Computed values

crystal  functional  remark  ΔrE for separately adsorbed species [eV]
surface step CH3C(CH)CHC(CH)CH3* + O* → CH3C(C)CHC(CH)CH3* + OH* on the (10-15) face of ruthenium  optB88-vdW//rev-vdW-DF2  not checked against measurements  -0.13